Calculated properties

Formula	Symmetry	Case	Method	Result
Li₂Ba₂ZrS₅(010)	C2/m, monoclinic	6.0 Å thick film	HISS+SOC	theoretical electronic band gap 1.69 eV
MoIr2Co	I4/mmm	-	r2SCAN+rVV10	electronic DOS in a window of about ±0.2 eV centered on the Fermi energy 0.533 states/eV per atom; mean Fermi velocity ⟨vF⟩ 5.003 10⁵ m/s; degree of spin polarisation around EF -8.69 %; largest atomic spin magnetic moment 1.782 μ_B
CaLa₃Se₄	Cmmm, orthorhombic	V_La (q = 0) (site 2 of 2), 32-atom host supercell	optPBE-vdW	electronic DOS in a window of about ±0.4 eV centered on the Fermi energy 0.530 states/eV per atom
Sc₂In₂AlGa₂N₇	Cm, monoclinic	-	HSE06	theoretical electronic band gap 3.01 eV